## Ru–W pair (neutral atoms, isolated), lowest electronic state found, positive if the W end is positive
scalar-relativistic r2SCAN results
μ(R = 0.8 Å): -0.01 D
μ(R = 0.9 Å): 0.21 D
μ(R = 1 Å): 0.25 D
μ(R = 1.1 Å): 0.17 D
μ(R = 1.2 Å): -0.09 D
μ(R = 1.3 Å): -0.19 D

## amorphous InGaZnO4, In atom (with a share of the trapped electrons; neighbours O at 2.11, 2.26, 2.26 and 2.30 Å; nearest metal Zn at 2.55 Å; 1.87 Å from the defect) at an O vacancy holding one H (charge -1; as H on metal; the missing O was bonded to 3 In and 1 Zn; nearest metals Zn at 1.6 Å, In at 1.9 Å, In at 2.4 Å, In at 2.4 Å and Ga at 3.5 Å)
r2SCAN meta-GGA results
remark: a learned potential made the glass; metals trap two of the electrons, and in HSE06 such forms are almost never as stable as charge +1
defect-induced increase in the s-electron population of the atom's sphere: 0.18

## zinc-blende aluminum arsenide [F-43m, no. 216], H interstitial, charge +1, Cs but nearly C3v symmetry, local vibrational mode: the 2nd highest of 6
RPBE at r2SCAN's lattice results
remark: may lie within the host's longitudinal optical band
harmonic vibrational frequency (64-site supercell, single k-point): 425 cm^-1

## monolayer MoS2 on a polar monolayer of α-In2Se3, √7×√7 on 2×2 cells, rotated by 19°, the polar layer strained to fit, the polar layer's dipole away from MoS2, which lies on its sixfold side
r2SCAN+rVV10 results
remark: not checked against measurements
MoS₂ VBM vs. vacuum below the polar layer: -4.967 eV
conduction band offset ΔEc (MoS₂ minus polar layer): 1.317 eV
MoS₂ CBM referenced to the vacuum level on the polar-layer side: -3.200 eV

## otherwise H-covered Si(001)-2×1, reaction Cl* + H* → HCl(g) (recombinative desorption) with one atom from each of two neighbouring top atoms that aren't dimerised (SiH-Cl and SiH-H), 2.36 nm² cell
transition-state theory on rev-vdW-DF2//r2SCAN+rVV10 results
remark: r2SCAN+rVV10 missed its lab check on barriers; a lower path may exist
common logarithm of the reaction rate constant over the barrier (s⁻¹) at T = 400 °C: -1.3
common logarithm of the reaction rate constant over the barrier (s⁻¹) at T = 600 °C: 1.9
common logarithm of the reaction rate constant over the barrier (s⁻¹) at T = 800 °C: 4.0
common logarithm of the reaction rate constant over the barrier (s⁻¹) at T = 1000 °C: 5.4

## ZrO₂:Ti (Pca2₁, Ti on 6.25% of cation sites), (111) film at -3% biaxial strain, one quasi-random Zr30Ti2O64 cell, lowest unconstrained path found for polarization reversal in 32 formula units
r2SCAN+rVV10 results
transition-state volume per cation: 32.42 Å3
theoretical bandgap energy (at the transition state): 3.53 eV

## α-cristobalite SiO2(101) with 4.9 Si-H per nm², etch step (*O)3SiH + HF(g) + NH3(g) → (*O)2SiHF + *OH + NH3(g) (HF breaking the Si-O back bond, with NH3 as the proton's relay), 1.63 nm² cell
HSE06-D3(BJ)//r2SCAN+rVV10 with a ωB97M-V cluster correction results
remark: r2SCAN+rVV10 missed its lab check on barriers; a higher saddle may lie on the way; the saddle covers only a later part of the step; the saddle covers only part of the step
reverse barrier from the adsorbed products: 0.17 eV

## clean (0001) facet of Ru, reaction C2H5S* → C2H5* + S* at a full inhibitor layer of ethanethiol (bound by EtSH → C2H5S* + ½ H2; 6.3 per nm²), 1.57 nm² cell
optB88-vdW//r2SCAN+rVV10 results
remark: r2SCAN+rVV10 missed its lab check on layers' densities and losses; its electronic state is in doubt
energy barrier to reaction: 0.84 eV

## the gas-phase dissociative electron attachment e⁻ + MgH(OH) → MgH⁻ + OH
CCSD(T)//ωB97X-D3(BJ) results
remark: not checked against measurements
thermochemical threshold at 0 K: 3.96 eV

## tetragonal P42/nmc Hf₀.₅Zr₀.₅O₂ with Ge substituting 6.25% of the cations, clamped to the polar phase's (111) plane at 0% biaxial strain, in its own lowest orientation, one quasi-random Hf15Zr15Ge2O64 cell
r2SCAN+rVV10 results
average Bader charge of Ge: 2.49 e
average Bader charge of Hf: 2.74 e
average Bader charge of Zr: 2.70 e
average Bader charge of O: -1.35 e

## Nb(N(CH₃)₂)5 adsorbed on the Si-terminated NbSi₂(10-12) surface
r2SCAN+rVV10//rev-vdW-DF2 results
remark: the same calculation in rev-vdW-DF2 missed its lab check
binding energy to the surface (negative if bound): -1.00 eV
formation energy (reference phases: Nb(s), CH₄(g), NH₃(g), H₂(g)): 9.11 eV

## Mo(110) with a terrace I density of 3.6 per nm², etch step *MoI + *I → MoI2(g) (the Mo is an adatom, and takes I from the terrace), 1.12 nm² cell
RPBE//r2SCAN+rVV10 results
remark: not checked against measurements; other bonds change too
kinetic barrier: 0.26 eV
reverse barrier from the adsorbed products: 0.25 eV